Computed values

With harmonic transition-state theory on rev-vdW-DF2, we obtain for CH3NH2* dissociation into CH3* + NH2* on the silicon-terminated (210) surface of TiSi (b < c < a setting) (remark: this method missed its lab check on barriers) a 200 °C forward rate constant, log10(k/s⁻¹) of -8.2, a 300 °C forward rate constant, log10(k/s⁻¹) of -4.6, a 400 °C forward rate constant, log10(k/s⁻¹) of -2.1, a common logarithm of the rate constant of the back reaction in s⁻¹ per site, at 300 °C and unit coverages of -4.6 and a reactive sticking coefficient at 300 °C (log10) of -9.7. Calculations on a free pair of neutral helium and lanthanum atoms (ΔE = E_pair − ΣE_atom, lowest electronic state identified) with scalar-relativistic Hartree-Fock (remark: not checked against measurements) yield an interaction energy at a separation of 0.8 Å of 68.52 eV, an interaction energy at a separation of 0.9 Å of 45.38 eV, an interaction energy at a separation of 1 Å of 31.05 eV, an interaction energy at a separation of 1.1 Å of 21.77 eV, an interaction energy at a separation of 1.2 Å of 15.46 eV and an interaction energy at a separation of 1.3 Å of 10.99 eV. With r2SCAN+rVV10, we obtain for the reaction SiH4(g) → SiH3* + H* (dissociative adsorption) at two neighbouring rebonded atoms at a step's foot (bare Si and bare Si) on clean Si(001)-(2×1) with rebonded SB steps (slab model with a 4.73 nm² lateral cell) (remark: the steps were kept buckled, though a level form with spins is lower in some methods) a R(Si-Si) in the transition-state geometry, new bond of 3.10 Å, a TS distance between the H and Si atoms that become bonded of 1.82 Å, a d(Si–H) at the TS (bond cleaved) of 1.62 Å and a lower bound on the imaginary frequency of the transition state of 101 cm^-1. With transition-state theory on r2SCAN+rVV10, we obtain for the reaction O-H* + HfCl4 → O-HfCl3* + HCl at a full inhibitor layer of (dimethylamino)trimethylsilane (bound by SiMe3(NMe2) + H* → SiC3H9* + C2H7N; 2.5 per nm²) on Ru(0001) surface covered by disordered RuO2 with 3.8 OH/nm² (Ru native-oxide model) (at a gas pressure of 10 Pa, in a 1.57 nm² simulation cell) (remark: not checked against measurements; from a constrained structure, not a true saddle; one patch of a glass that a learned potential made; other bonds change too; the inhibitors move aside, over an unknown barrier; the top may be a constrained point on the way into the layer; with estimated vibrations) an Arrhenius activation energy of the surface reaction starting from the adsorbed state at 250 °C of 0.66 eV, a base-10 logarithm of the Arrhenius A factor for reaction from the adsorbed precursor state in s⁻¹ at 250 °C of 12.1, a decadic logarithm of the rate coefficient in s⁻¹ for reaction out of the adsorbed state at 250 °C of 5.7 and a base-10 logarithm of the reactive sticking coefficient, 250 °C of -7.6. With HSE, we obtain for Ga-doped wurtzite ZnO with Ga on 8.33% of cation sites and charge-compensating vacancies on 4.17% of cation sites (cell and ions relaxed to zero stress, one Zn42Ga4O48 SQS cell, single ferroelectric domain) (remark: not checked against measurements) an e33 of 1.17 C m⁻², an e31 of -0.54 C m⁻², an e15 of -0.41 C m⁻² and an e31,eff of a substrate-clamped thin film of -1.09 C m⁻². With ωB97M-V//ωB97X-D3(BJ), we obtain for gaseous NFBr (name: bromofluoronitrogen) (remark: not checked against measurements; spin-contaminated) a negative-ion vertical detachment energy (ion made up of loosely held fragments) of 3.24 eV. With r²SCAN, we obtain for Al [Fm-3m] (in tension along [210], other stresses relaxed) a transverse strain ε_[001] under an applied tensile strain of 1% of -0.3 %, a transverse strain ε_[001] under an applied tensile strain of 2.5% of -0.8 %, a transverse strain ε_[001] under an applied tensile strain of 5% of -1.6 %, a transverse strain ε_[001] under an applied tensile strain of 7.5% of -2.5 %, a transverse strain ε_[001] under an applied tensile strain of 10% of -3.7 % and a transverse strain ε_[001] under an applied tensile strain of 12.5% of -5.0 %. With PBEsol ΔSCF on HSE06 geometries, we obtain for an O atom (bonded to 1 Si at 1.61 Å and 1 Zr at 1.95 Å with an angle of 159°; 0.1 Å into the amorphous Hf0.5Zr0.5O2 from the interface) in a stack of a-Hf0.5Zr0.5O2-coated a-SiO2 (remark: atoms' shifts narrowly missed their lab check; one small model of the interface) a ΔBE(O 1s) vs. the amorphous Hf0.5Zr0.5O2 interior mean of 0.08 eV, an O 1s binding energy shift without final-state screening, measured from the average line inside the amorphous Hf0.5Zr0.5O2 of -0.61 eV and an electronic relaxation contribution to the O 1s BE shift from the average over interior oxygen atoms of the amorphous Hf0.5Zr0.5O2 of 0.69 eV. With GGA-PBEsol, we obtain for the asymmetric 40.5° grain boundary (5 -14 3)/(-5 -13 6) (Σ23) in CsCl-type NiAl (remark: not checked against measurements) a grain boundary energy of 1.3 J m-2. Calculations on the fcc Cu(111) / bcc W(110) junction (listed bottom to top, common cell with 9:7 surface unit cells, peak strain 1.3%, successive crystals' close-packed directions rotated 7°) with PBEsol + SOC + Landauer transport (remark: the same calculation in r2SCAN missed its lab check; an idealized interface) yield a RA of 2.96 fΩ m², a mean electron reflection probability for incidence from the lower Cu of 78.0 %, a mean electron reflection probability for incidence from the upper W of 67.5 % and a Landauer G/A of 0.2456 ×10¹⁵ S/m². Calculations on the carbon-depositing step CCCC* → CCC* + C* on silicon-terminated Mo3Si(110) with rev-vdW-DF2 yield a d(C–C) at the saddle point for the bond being cleaved of 1.95 Å, a modulus of the imaginary harmonic frequency of the transition structure on a rigid slab of 449 cm^-1, a q_ads(TS), net Bader charge of -2.90 e and a zero-point energy contribution to the forward activation barrier of -0.09 eV. Calculations on the reaction chd* → cyclo[CH2CHCHCHCHCH]* + H* on Si-terminated C49-TiSi2(021) (axes a < c < b) (chd: 1,3-cyclohexadiene) with r2SCAN+rVV10//rev-vdW-DF2 (remark: not checked against measurements; the surface itself rearranges) yield an energy change of the surface reaction, each species adsorbed on its own of -0.10 eV. Calculations on gaseous FeBr2(CO)4 (name: dibromotetracarbonyliron) with ωB97M-V//ωB97X-D3(BJ) yield an electronic energy of the S = 2 state with respect to the S = 0 state of 0.68 eV. With rev-vdW-DF2, we obtain for cyclo[C(CHC)CHCHCHCH] adsorbed on Rh(111) precovered with 4.0 CO per nm² (slab area 1.01 × 10⁻¹⁴ cm² per cell) (remark: this method missed its lab check on clean surfaces) a formation energy relative to CH4(g) and H2(g) of 5.86 eV and a shift in adsorption energy vs. the clean surface (positive if weaker) of -0.19 eV. With rev-vdW-DF2, we obtain for CHOH(a) → CH(a) + OH(a) on the platinum (111) surface (remark: not checked against measurements) an energy change of the surface reaction, each species adsorbed on its own of 0.23 eV. Calculations on (10-14)[1-210] symmetric tilt grain boundary in hcp Os with GGA-PBEsol (remark: not checked against measurements) yield a work of separation into two free surfaces of 5.72 J m-2.